Q: What does PBEsol at r2SCAN's lattice give for substitutional B on the Ga site complexed with substitutional Mg on the Ga site (B_Ga–Mg_Ga) in cubic GaAs (defect charge -1, Cs point symmetry)?
A: The mean distance from B to 4 As neighbours (for the defect's B, 64-site cell, one k-point) is 2.157 Å and the mean distance from Mg to 4 As neighbours (for the defect's Mg, 64-site cell, one k-point) is 2.549 Å.